DFT results

| compound | system | method | remark | result |
|---|---|---|---|---|
| Ge(110) with a monolayer of H (one on each outermost Ge atom) | etch step (*Ge)(*GeH)Ge(OH)2 + H2O(g) → (*GeH)Ge(OH)3 + *GeH (H2O breaking the Ge-Ge back bond; once the site has reacted with 1 H2O), 1.36 nm² cell | r²SCAN+rVV10 | - | change in outward dipole moment per cell from the initial surface to the adsorbed products 0.00 e Å |
| low-cristobalite SiO2(101) carrying 4.9 single (Q³) SiOH groups per 100 Å² | reaction O-AlBr2* + H2O → O-AlBr(OH)* + HBr (co-reactant's ligand exchange; following O-H* + AlBr3 → O-AlBr2* + HBr; the grafted Al is bonded to one O and one OH of the surface), 1.63 nm² cell | r²SCAN+rVV10 | the saddle covers only part of the step | surface-normal dipole of the simulation cell at the TS minus that of the surface before reaction (positive outwards) 0.02 e Å |
| H-covered Si(001)-2×1 | reaction GeCl4(g) + H* → GeCl3* + HCl(g) (exchange with a surface group; the two bonds swap partners) at a surface Ge atom next to Si, 2.36 nm² cell | r²SCAN+rVV10 | - | outward dipole moment change Δμ per cell after the reaction step, relative to the surface before it, excluding any gas-phase product -0.43 e Å |
| AlAs(110) (clean surface) | reaction Te(C2H5)2(g) → TeC2H5* + C2H5* (dissociative adsorption; TeC2H5 goes to the As atom and C2H5 to the Al atom) at two bonded surface atoms (bare Al and bare As), 1.36 nm² cell | r²SCAN+rVV10 | - | surface-normal dipole of the simulation cell at the TS minus that of the surface before reaction (positive outwards) 0.57 e Å; change in the cell's outward dipole with the products adsorbed, from the surface before the step 0.42 e Å |
| dimerized Si(100)-(2×1) with one terminal Si-H bond per dimer atom | etch step (*Si)2(*SiH)SiBr + Br2(g) → (*Si)2SiBr2 + *SiHBr (Br2 breaking the Si-Si dimer bond), 1.18 nm² cell | r²SCAN+rVV10 | the molecule's second half may instead land elsewhere or escape | change in outward dipole moment per cell from the initial surface to the adsorbed products -0.08 e Å |
| monoclinic ZrO2(001) bearing 7.5 bridging OH per nm² (hydroxylated) | reaction O-TiCl3* + H2O → O-TiCl2(OH)* + HCl (co-reactant's ligand exchange; following O-H* + TiCl4 → O-TiCl3* + HCl; the grafted Ti is bonded to two O and one OH of the surface), 1.07 nm² cell | r²SCAN+rVV10 | - | outward dipole moment change Δμ per cell after the reaction step, relative to the surface before it, excluding any gas-phase product 0.25 e Å |
| 4H-SiC(11-20) slab with the remaining surface sites capped by H atoms | reaction CH3Cl(g) → CH3* + Cl* (dissociative adsorption; CH3 goes to the C atom and Cl to the Si atom) at two bonded surface atoms (bare Si and bare C), 1.07 nm² cell | r²SCAN+rVV10 | - | surface-normal dipole of the simulation cell at the TS minus that of the surface before reaction (positive outwards) 0.35 e Å; change in the cell's outward dipole with the products adsorbed, from the surface before the step -0.05 e Å |
| β-Si3N4(0001) with 6.0 OH and 6.0 NH per nm² | etch step (*N)2Si(OH)2 + H2O(g) → (*N)Si(OH)3 + *NH (H2O breaking the Si-N back bond, with a neighbouring group of the surface as the proton's relay; once the site has reacted with 1 H2O; the site also has a dative bond to *NH2), 1.50 nm² cell | r²SCAN+rVV10 | includes the relief of any strain from the step before; other bonds change too; the surface is metastable, as it has a lower form | change in outward dipole moment per cell from the initial surface to the adsorbed products 0.42 e Å |